Simulation summary

| Compound | Space group | System | Theory | Remark | Result |
|---|---|---|---|---|---|
| Zn<sub>2</sub>Al<sub>3</sub> | P-3m1, no. 164 | neutral boron interstitial (B<sub>i</sub>), supercell of 35 atoms | hybrid DFT (HSE06) | - | density of states within about 0.4 eV of the Fermi energy 0.284 states/eV per atom |
| CaGe2O5 | P-1 | Re substituting for Ge (site 1 of 3), 1 in 8 | DFT (LDA) | - | total spin magnetic moment of the cell 2.99 μ_B; max. atomic spin moment m<sub>s</sub> 2.090 μ_B |
| Sr<sub>3</sub>Pd<sub>4</sub>Sb<sub>4</sub> | Pmmm, no. 47 | neutral antimony-on-palladium antisite (Sb<sub>Pd</sub>) (site 2 of 3), supercell of 33 atoms | DFT-PBEsol | - | density of states within about 0.4 eV of the Fermi energy 0.381 states/eV per atom |
| MgZnGa<sub>4</sub>Se<sub>6</sub>Te<sub>2</sub> | C2, no. 5 | - | hybrid DFT (HSE06) | - | formation energy per atom -0.7 eV/atom |
| V<sub>3</sub>Mo(010) surface | Immm, no. 71 | 12.8 Å thick | r²SCAN+rVV10 | - | density of states within about 0.2 eV of the Fermi energy 1.359 states/eV per atom |
| InGa<sub>2</sub>N<sub>2</sub>As | P3m1, no. 156 | neutral gallium vacancy defect (Vac<sub>Ga</sub>) (next to 1 N), supercell of 24 atoms | optB88-vdW | - | density of states within about 0.4 eV of the Fermi energy 0.192 states/eV per atom |
| lakargiite (CaZrO<sub>3</sub>) | - | (001) surface, 5.6 Å thick | DFT-PBEsol | - | E<sub>vac</sub> − E<sub>VBM</sub> 5.6 eV |
| YSeF | P63/mmc | As substituting for Se, 1 in 8 | DFT (LDA) | doubtful | total spin magnetic moment of the cell 0.098 μ_B; max. atomic spin moment m<sub>s</sub> 0.059 μ_B |